KLuHgTe3 (R3m) by r2SCAN -> density 6.29 g cm⁻³, decomposition energy (negative if stable) 34 meV per atom, E_coh per atom 3.16 eV/atom